First-principles data

crystal  symmetry  method  ΔHf [eV per atom]
Cr2Pd9Au  P4/mmm, tetragonal  r2SCAN  -0.13
La2Ir4Ge3P  P-4m2, tetragonal  r2SCAN  -0.94
ordered Hf0.25Zr0.75Fe2  R3m, rhombohedral  r2SCAN  -0.21
MnFe2Pt  I4/mmm  r2SCAN  -0.22
LaRhAl  Pbcm, orthorhombic  r2SCAN  -0.84
Y3Fe  Pnma, orthorhombic  r2SCAN  0.13
Hf5Ru6Zn  Immm  r2SCAN  -0.73
C3H6CdO6  C2/c, monoclinic  r²SCAN+rVV10  -1.01
Sc6Ni5Ir  Cmmm, orthorhombic  r2SCAN  -0.58
Fe10O9F11  Pm, monoclinic  r²SCAN+U  -2.13
ordered MgTe0.5Se0.5  R-3m, rhombohedral  r2SCAN  -1.19
Sr3Te2Se  Immm, orthorhombic  r²SCAN+rVV10  -2.14